According to r²SCAN, Pd7Al (P-1) has a ΔEf of -0.34 eV atom⁻¹.
At the MACE-MPA-0 (machine-learned potential) level, V2RhNi8 (C2/m) shows a ΔEf of -0.18 eV atom⁻¹.
According to HSE, CdGaAlSe3Te (P1) has a ΔEf of -0.77 eV atom⁻¹.
According to HSE, Ba2InO4 (I4/mmm) has a ΔEf of -1.97 eV atom⁻¹.
At the r²SCAN level, InGa3Al4N8 (R3m) shows a ΔEf of -1.05 eV atom⁻¹.
According to rVV10, CS2 (P4_2/mnm) has a ΔEf of 0.14 eV atom⁻¹.
According to r²SCAN, ordered Hf0.75Ti0.25P (P-3m1) has a ΔEf of -1.40 eV atom⁻¹.
At the DFT-LDA level, ZrSnSe2Te2 (P2/m) (remark: doubtful: it includes the strain energy of another functional's geometry) shows a ΔEf of -0.61 eV atom⁻¹.